Calculated properties

Crystal	Space group	Functional	Result
CaMnSi2O6	C2/c	r²SCAN+U	Mn 3d PDOS per atom integrated over occupied states 5.2; centroid of the occupied Mn 3d PDOS (E_VBM = 0) -2.09 eV; Si 3p PDOS per atom integrated over occupied states 0.9; centroid of the occupied Si 3p PDOS (E_VBM = 0) -6.16 eV; O 2p PDOS per atom integrated over occupied states 5.2; centroid of the occupied O 2p PDOS (E_VBM = 0) -4.42 eV
IrPd4Zn5	P4/mmm, no. 123	r²SCAN	Ir 5d PDOS per atom integrated over occupied states 8.5; band center ε_5d − EF of occupied Ir states -2.41 eV; Pd 4d PDOS per atom integrated over occupied states 9.6; band center ε_4d − EF of occupied Pd states -3.36 eV; Zn 3d PDOS per atom integrated over occupied states 10; band center ε_3d − EF of occupied Zn states -7.39 eV
Ca2PbO4	Pbam, no. 55	r²SCAN	Pb 6s PDOS per atom integrated over occupied states 1.0; centroid of the occupied Pb 6s PDOS (E_VBM = 0) -6.42 eV; Pb 6p PDOS per atom integrated over occupied states 0.9; centroid of the occupied Pb 6p PDOS (E_VBM = 0) -2.91 eV; O 2p PDOS per atom integrated over occupied states 5.1; centroid of the occupied O 2p PDOS (E_VBM = 0) -1.47 eV
Cs2TlInBr6	P2_1/c, no. 14	r²SCAN+rVV10	Cs 5p PDOS per atom integrated over occupied states 6.0; centroid of the occupied Cs 5p PDOS (E_VBM = 0) -7.22 eV; Tl 6s PDOS per atom integrated over occupied states 1.9; centroid of the occupied Tl 6s PDOS (E_VBM = 0) -3.53 eV; Tl 6p PDOS per atom integrated over occupied states 0.9; In 5s PDOS per atom integrated over occupied states 0.9
Sr2Au15Sn2	R-3m, no. 166	r²SCAN	Au 5d PDOS per atom integrated over occupied states 9.8; band center ε_5d − EF of occupied Au states -4.47 eV; Sn 5s PDOS per atom integrated over occupied states 1.7; band center ε_5s − EF of occupied Sn states -7.13 eV; Sn 5p PDOS per atom integrated over occupied states 2.8; band center ε_5p − EF of occupied Sn states -3.38 eV
AgAu6Zn3	P21/m	r²SCAN	Ag 4d PDOS per atom integrated over occupied states 9.9; band center ε_4d − EF of occupied Ag states -4.56 eV; Au 5d PDOS per atom integrated over occupied states 9.8; band center ε_5d − EF of occupied Au states -4.79 eV; Zn 3d PDOS per atom integrated over occupied states 10; band center ε_3d − EF of occupied Zn states -7.87 eV
AuSb5	C2/m, no. 12	r²SCAN+rVV10	Au 5d PDOS per atom integrated over occupied states 9.6; band center ε_5d − EF of occupied Au states -4.76 eV; Sb 5s PDOS per atom integrated over occupied states 1.8; band center ε_5s − EF of occupied Sb states -9.23 eV; Sb 5p PDOS per atom integrated over occupied states 3.2; band center ε_5p − EF of occupied Sb states -3.31 eV
C12H12O3SeW	P-1	r²SCAN+rVV10	W 5d PDOS per atom integrated over occupied states 4.7; centroid of the occupied W 5d PDOS (E_VBM = 0) -3.15 eV; H 1s PDOS per atom integrated over occupied states 0.7; centroid of the occupied H 1s PDOS (E_VBM = 0) -6.29 eV; C 2p PDOS per atom integrated over occupied states 2.7; centroid of the occupied C 2p PDOS (E_VBM = 0) -5.54 eV
Ni5Al2Si	Pbam, no. 55	r²SCAN	Ni 3d PDOS per atom integrated over occupied states 8.9; band center ε_3d − EF of occupied Ni states -2.38 eV; Al 3p PDOS per atom integrated over occupied states 2.4; band center ε_3p − EF of occupied Al states -4.66 eV; Si 3p PDOS per atom integrated over occupied states 3.0; band center ε_3p − EF of occupied Si states -5.12 eV
triple perovskite Ba3CoTa2O9	-	r²SCAN+U	Ba 5p PDOS per atom integrated over occupied states 5.9; centroid of the occupied Ba 5p PDOS (E_VBM = 0) -10.89 eV; Co 3d PDOS per atom integrated over occupied states 7.2; centroid of the occupied Co 3d PDOS (E_VBM = 0) -2.47 eV; Ta 5d PDOS per atom integrated over occupied states 2.4; centroid of the occupied Ta 5d PDOS (E_VBM = 0) -3.91 eV
Nb3SeBr6Cl	P3m1	r²SCAN+rVV10	Nb 4d PDOS per atom integrated over occupied states 4.0; centroid of the occupied Nb 4d PDOS (E_VBM = 0) -2.48 eV; Se 4p PDOS per atom integrated over occupied states 4.2; centroid of the occupied Se 4p PDOS (E_VBM = 0) -2.77 eV; Br 4p PDOS per atom integrated over occupied states 5.2; centroid of the occupied Br 4p PDOS (E_VBM = 0) -3.57 eV
CoRhZnSn	F-43m, no. 216	r²SCAN	Co 3d PDOS per atom integrated over occupied states 8.0; band center ε_3d − EF of occupied Co states -1.87 eV; Rh 4d PDOS per atom integrated over occupied states 8.7; band center ε_4d − EF of occupied Rh states -2.70 eV; Zn 3d PDOS per atom integrated over occupied states 10; band center ε_3d − EF of occupied Zn states -7.48 eV